Simulation summary

formula; symmetry; case; functional; remark; result
SrZn2As2; P-3m1; -; DFT-r2SCAN; -; E_f -0.8 eV atom⁻¹
Ag2SiTe2Se; Cmc2_1; -; PBEsol, with the gap widened to HSE06's; -; "high-frequency dielectric constant with the band gap corrected to the HSE06 value 9.3; static dielectric constant ε_0 with a scissor correction to the HSE06 gap 11.9"
ZrSnSe4; P-3m1; -; DFT-HSE06; -; theoretical E_gap 0.9 eV
Dy3SnSe2; Immm; -; r2SCAN+rVV10; -; K_0 75 GPa
BaZnTe2O7; Ama2; -; DD-RSH-CAM with spin-orbit coupling; -; theoretical E_gap 5.2 eV
NdRu2B2(110) surface; Fddd; -; DFT-r2SCAN; -; vacuum work function 4.4 eV
perovskite YTiO3; -; -; Boltzmann equation in r2SCAN+U; without scattering by spins; "lattice thermal conductivity anisotropy κ_max/κ_min at 300 K (r2SCAN+U, BTE) 1.09; smallest principal value of the lattice thermal conductivity tensor at 300 K from the Boltzmann transport equation with r²SCAN+U 5.83 W/m·K; mean phonon thermal conductivity κ_ph at 300 K calculated using r2SCAN with a Hubbard U correction 6.03 W/m·K"
CaNb4O6; P4/mmm; (001) surface; DFT-r2SCAN; -; vacuum work function 2.6 eV
Sr2LaSbO6; P2_1/c; wavelength: 193, thickness: 1000, diameter: 30, bias: 2, gap: HSE06, bands: hse06; a photodiode's simulation (drift-diffusion, with HSE06's gap and carriers and r2SCAN's spectrum); -; "bandwidth (BW) as a photodiode 7.11 GHz; QE (λ = 193 nm) 100 %; bandwidth-efficiency product 7.11 GHz; saturation photocurrent density 2167.3 A/cm²"
Ti3SiN2; P6_3/mmc; wavelength: 633, thickness: 10; DFT-PBEsol; -; "color coordinate b* 9; CIELAB chroma 9; flat-surface solar absorptance 35 %; visible light transmittance of a film 10 nm thick 24 %; width of the photon-energy interval showing hyperbolic behaviour 0.00 eV; ΔR between polarizations at 633 nm 1 points"
LaScCd; P4/nmm; -; DFT-r2SCAN; -; theoretical E_gap 0.0 eV
CuNiS2; Cmc2_1; -; r2SCAN+rVV10; -; "calculated density 4.80 g/cm^3; formation energy with respect to competing phases 33 meV atom⁻¹; cohesive energy 4.17 eV atom⁻¹; density of states at the Fermi energy 0.16 per eV per atom"